| formula | space group | case | functional | remark | result | experiment |
|---|---|---|---|---|---|---|
| tetragonal intermetallic TiIr<sub>2</sub>Ga | P4/mmm, #123 | hafnium substituting for titanium (Hf<sub>Ti</sub>), on 1 of 8 sublattice sites | SevenNet-0 (machine-learned potential) | - | energy of substitution -0.07 eV | - |
| LaPtAs | I41md | (110) surface, 8.9 Å film | DFT (r2SCAN) | doubtful: the gap is so narrow that the bands may be crossed or inverted | computed E<sub>g</sub> 0.11 eV | - |
| trigonal InAl<sub>2</sub>PSb<sub>2</sub>(11-20) surface | P3m1, #156 | 8.5 Å slab | DFT-PBEsol | - | surface energy 0.46 J m-2 | - |
| tetragonal intermetallic WRh<sub>2</sub>Cu | I4/mmm, #139 | - | WC | - | DOS within ~0.2 eV of E<sub>F</sub> 0.453 states/eV per atom; mean Fermi velocity ⟨v<sub>F</sub>⟩ 5.511 10⁵ m/s | - |
| tetragonal intermetallic Mg<sub>2</sub>WRh<sub>3</sub> | P4/mmm, #123 | gold substituting for rhodium (Au<sub>Rh</sub>) (next to 8 Mg and 4 Rh), on 1 of 12 sublattice sites | r2SCAN+SOC | - | energy of substitution -0.52 eV | - |
| monoclinic Hg<sub>3</sub>Zn<sub>3</sub>Se<sub>3</sub>STe<sub>2</sub> | Cm, #8 | - | vdW-DF-C09 | doubtful: it includes the strain energy of another functional's geometry | formation energy from the elements -0.33 eV atom⁻¹ | - |
| BaLaBi | I4/mmm | (100) surface, 9.9 Å film | MS-PBEl | doubtful: it includes the strain energy of another functional's geometry | surface energy 0.54 J m-2 | - |
| cubic intermetallic RhCo<sub>2</sub> | Fd-3m, #227 | iridium substituting for rhodium (Ir<sub>Rh</sub>), on 1 of 8 sublattice sites | DFT-PBEsol | - | DOS within ~0.4 eV of E<sub>F</sub> 1.200 states/eV per atom; total spin moment per cell 36.7 Bohr magnetons; largest single-site spin moment (m<sub>max</sub>) 1.914 Bohr magnetons | - |
| TiNb2Mo3 | P4/mmm | (110) surface, 4.5 Å film | BEEF-vdW | - | DOS within ~0.2 eV of E<sub>F</sub> 1.499 states/eV per atom | - |
| LaIrCoSi2 | I-4m2 | Ni substituting for Co, 1 in 5 | DFT (r2SCAN) | - | DOS within ~0.4 eV of E<sub>F</sub> 0.530 states/eV per atom | - |
| orthorhombic silver indium hafnium sulfide AgInHfS<sub>3</sub>(110) surface | Cmcm, #63 | 10.5 Å slab | BLYP | - | ionization potential 4.99 eV | - |
| cubic barium copper arsenide BaCuAs | P2<sub>1</sub>3, #198 | - | hybrid DFT (HSE06) | - | computed E<sub>g</sub> 1.42 eV | - |
| Bi2SiO5 | Cmc21 | - | AM05 | - | CBM effective mass 0.43 m0 | - |
| tetragonal aluminum silicide Al<sub>4</sub>Si | I4/m, #87 | - | DFT-PBEsol | - | volume per atom 15.7 Å^3/atom | - |
| monoclinic intermetallic MoIr<sub>4</sub>Cu<sub>3</sub>Al<sub>4</sub>(100) surface | C2, #5 | 4.1 Å slab | DFT-PBEsol | - | work function 4.79 eV | - |
| trigonal intermetallic Zr<sub>6</sub>CuBi<sub>2</sub> | P31m, #157 | arsenic substituting for bismuth (As<sub>Bi</sub>), on 1 of 6 sublattice sites | BEEF-vdW | - | DOS within ~0.4 eV of E<sub>F</sub> 0.877 states/eV per atom | - |
| InSb3S6 | P21/m | sheet, 1 layer | r2SCAN+D3(BJ) | - | CBM effective mass 0.40 m0 | - |
| trigonal InAlB<sub>4</sub>N<sub>6</sub> | P3m1, #156 | - | hybrid DFT (HSE06) | - | formation energy from the elements -0.50 eV atom⁻¹ | - |
| Hf4Nb2Al3C3 | C2/c | neutral H interstitial, 24-atom cell | DFT (r2SCAN) | - | maximum atomic displacement in the host lattice 0.293 angstrom | - |
| rock-salt GaTe | Fm-3m | (110) surface, 10.2 Å film | TASK | - | computed E<sub>g</sub> 0.00 eV | bulk GaTe (C2/m): band gap 1.66 eV (298 K) |
| Zr3Pt2PdZn3 | P-62m | (10-10) surface, 6.2 Å film | DFT (r2SCAN) | - | work function 3.84 eV | - |
| tetragonal magnesium silver gallium selenide Mg<sub>2</sub>AgGaSe<sub>4</sub> | I-42m, #121 | - | SevenNet-l3i5 (machine-learned potential) | - | volume per atom 26.5 Å^3/atom | - |
| cubic barium cadmium rhenium oxide Ba<sub>2</sub>CdReO<sub>6</sub> | Fm-3m, #225 | potassium substituting for barium (K<sub>Ba</sub>), on 1 of 8 sublattice sites | HSE03 | - | DOS within ~0.4 eV of E<sub>F</sub> 0.118 states/eV per atom; spin polarisation in the vicinity of the Fermi level 99.02 %; total spin moment per cell 3 Bohr magnetons; largest single-site spin moment (m<sub>max</sub>) 0.398 Bohr magnetons | - |
| tetragonal intermetallic Pt<sub>3</sub>Pd<sub>2</sub>(110) surface | I4/mmm, #139 | 7.8 Å slab | hybrid DFT (HSE06) | - | computed E<sub>g</sub> 0.00 eV | - |
| orthorhombic cadmium arsenide CdAs<sub>2</sub> | Pna2<sub>1</sub>, #33 | - | SevenNet-l3i5 (machine-learned potential) | - | volume per atom 28.7 Å^3/atom | - |
| monoclinic thallium zinc chloride TlZnCl<sub>3</sub> | C2/m, #12 | neutral thallium vacancy defect (Vac<sub>Tl</sub>), vs. pure elements, 30 atoms/cell | DFT (LDA) | doubtful: it includes the strain energy of another functional's geometry | E<sub>f</sub> 2.65 eV | - |
| alpha-RbN<sub>3</sub> | - | cesium substituting for rubidium (Cs<sub>Rb</sub>), on 1 of 8 sublattice sites | DFT-PBEsol | - | energy of substitution -0.02 eV | - |
| trigonal MgCd<sub>2</sub>STe<sub>2</sub>(11-20) surface | P3m1, #156 | 6.6 Å slab | r2SCAN+D4 | - | surface energy 0.41 J m-2 | - |
| HPN2 | P212121 | neutral N vacancy (2-fold site), 32-atom cell, from the pure elements | DFT (r2SCAN) | - | E<sub>f</sub> 3.33 eV | - |
| Ga2AlBAs4 | Cm | (010) surface, 7.7 Å film | DFT (LDA) | doubtful: it includes the strain energy of another functional's geometry | surface energy 0.78 J m-2 | - |
| ZnCd3Te4 | P-43m | - | TASK | - | computed E<sub>g</sub> 2.02 eV | - |
| SrSnSeS | Cm | - | DFT (r2SCAN) | - | formation energy from the elements -1.42 eV atom⁻¹ | - |